Simulation summary

Q: What does SevenNet-0 (machine-learned potential) give for MgZnO2 (space group I41/amd)?
A: The formation energy is -2.0 eV/atom.